First-principles data

MoIr₅ (Cmmm), under 8 GPa by HSE06 => electronic DOS in a window of about ±0.2 eV centered on the Fermi energy 0.484 states/eV per atom
B19 MoPt, shear strain of +2.4% between the [010] and [001] directions by r²SCAN (remark: without LO-TO splitting) => highest Γ-point phonon frequency 223 cm-1
CuGa₃Sb₂Te₂ (P4̄m2) by SOGGA => volume per atom 27.4 Å3/atom
Ga₇As₄Sb₃ (R3m) by HISS => calculated minimum direct energy gap 0.566 eV, hole effective mass (harmonic mean over directions) 0.133 m_0
trirutile MgBi₂O₆, +1% [001] uniaxial strain by PET-OMat-S+D3(BJ) (machine-learned potential) => min. optical phonon freq. at Γ (imag. as negative) -105.2 cm-1
LaZnAl (Imma) by LDA => volume per atom 20.3 Å3/atom
Ca₃MgAg₂ (P4/mmm) by PET-MAD-S 1.6 (machine-learned potential) => volume per atom 27.0 Å3/atom
ordered Ga₀.₆Al₀.₄N (I4̄m2) by r²SCAN => min. optical phonon freq. at Γ (imag. as negative) 141.1 cm-1
Li₄CaSb₂ (R3̄m) by GGA-PBEsol => min. optical phonon freq. at Γ (imag. as negative) 68.43 cm-1
B2PAs (P-4m2), -2.4% uniaxial strain along [100] by PBEsol on HSE06 bands with spin–orbit coupling (remark: doubtful) => electron mobility averaged over all directions at room temperature 833.5 cm² V⁻¹ s⁻¹, μ_n (∥ stress, 300 K) 583.6 cm² V⁻¹ s⁻¹, average electron mobility perpendicular to the stress at room temperature 958.4 cm² V⁻¹ s⁻¹, direction-averaged hole drift mobility at room temperature 3345 cm² V⁻¹ s⁻¹, hole mobility parallel to the applied stress at room temperature 6059 cm² V⁻¹ s⁻¹, average hole mobility perpendicular to the stress at room temperature 1988 cm² V⁻¹ s⁻¹
LaCo₂Si (R3̄m) by MACE-MPA-0 (machine-learned potential) => volume per atom 17.7 Å3/atom
CuSc₃N₂S₂ (P4̄m2), using the CuIn₃N₂S₂ cell parameters by r²SCAN (remark: without LO-TO splitting) => highest Γ-point phonon frequency 552 cm-1
Cs₅H₃F₂ (C2/m), biaxially strained by -2.4% in the (001) plane by GGA-PBEsol => low-frequency dielectric constant 9.4
Ti₂N₂Se (P3̄m1) by vdW-DF2 => electronic DOS in a window of about ±0.2 eV centered on the Fermi energy 0.202 states/eV per atom
Ca₂MgAsClI₂ (Pm) by BEEF-vdW => min. optical phonon freq. at Γ (imag. as negative) 19.59 cm-1
SnPt₂S₄Se₂ (P3m1), +3% strain along the [11̄00] axis, no transverse cell relaxation by r2SCAN+D3(BJ) => E(ε) − E(0) 9.797 meV/atom, uniaxial stress (+ tensile, − compressive) 4.886 GPa